Calculated properties

* SrMgSn3 (space group I-4m2, no. 119): DFT (r2SCAN) (remark: without LO-TO splitting) highest Γ-point phonon frequency 186 cm^-1
* BaEu4Sc (space group P4/mmm, no. 123): PET-OMat-S (machine-learned potential) (remark: without LO-TO splitting) highest Γ-point phonon frequency 148 cm^-1